DFT results

crystal; method; remark; surface reaction energy ΔE, each adsorbate in its own cell [eV]
Ru(CH3)F4* → RuF4* + CH3* on Ru(0001); rev-vdW-DF2; this method puts whole depositions too far uphill; -0.42
the reaction MoHCp(CO)2* → MoH(CO)2* + (Cp)* on Mo(110); r²SCAN+rVV10//rev-vdW-DF2; this method puts whole depositions too far uphill; 0.16